RPBE//rev-vdW-DF2 predicts that *N2O → *NO + *N on CH2CHCH2*-precovered Mo(110), 2.7 CH2CHCH2* nm⁻² (supercell area of 1.12 nm²) has a reverse E_a relative to isolated adsorbed products of 2.25 eV and an E_TS relative to the gas-phase reactant of -1.52 eV.
DFT-HSE06 predicts that the B–Si complex (B_C–Si_C) in diamond (C) (charge 0, spin 1/2, about C3v symmetry, nucleus: B with 3 C at 1.54 Å and 1 Si at 1.83 Å, part of the defect and with the most spin) (remark: in a test radical the isotropic part was over 25% off the all-electron value) has a smallest-magnitude ¹¹B A-tensor principal component of -5.27 MHz, a middle ¹¹B hyperfine tensor eigenvalue (ordered by magnitude) of -5.27 MHz, a principal ¹¹B hyperfine coupling constant with the largest absolute value of 80.7 MHz and a part of the ¹¹B hyperfine constant a_iso due to core-electron spin polarization of -38.2 MHz.
DFT-HSE06 predicts that an As-for-O substitution in α-Al2O3 (net magnetization 0 μB (q = +5), 1 μB (q = +4)) (remark: it has rearranged away from the named sites; an unsure charge correction) has an E(4+/5+) - E_VBM of 2.20 eV and an E_CBM - E(4+/5+) of 5.92 eV.
ωB97X-D3(BJ) gives the gas-phase protolysis Pt(CH3)3Cp + HI → Pt(CH3)2CpI + CH4 a ΔS_r(T = 298 K, P = 1 bar) of -23.1 J/(mol K) and a ΣZPE(products) − ΣZPE(reactants) of 10.0 kJ mol⁻¹.
RPBE//rev-vdW-DF2 gives the decomposition of surface-bound Al(C2H5)2 to surface-bound Al(C2H5) and C2H5 on aluminum-terminated NiAl(100) (remark: this method puts whole depositions too far uphill) a ΔE_r (each adsorbed species calculated separately) of -1.02 eV.
r²SCAN+rVV10 predicts that one H atom on free-standing monolayer h-BN with a four-atom hole (one N and its three neighbours) whose 6 rim atoms each carry one H (translocation transition state) (remark: changing places with one of the sheet's atoms may be far easier) has a total spin moment M_s of 1 Bohr magnetons.
DFT-PBEsol gives diffusion of the pair of substitutional S and a vacancy on Si sites along the (112)[1-10] symmetric tilt grain boundary in C11b WSi2 (remark: not checked against measurements) an E_seg relative to the same defect in bulk WSi2 (negative = bound) of -2.39 eV.
optB86b-vdW on r²SCAN geometries gives interstitial Co in Ni2Si (space group Pnma) (remark: not checked against measurements; it pushes an atom of Ni off its site) a heat of solution of Co from bulk cobalt of 3.12 eV.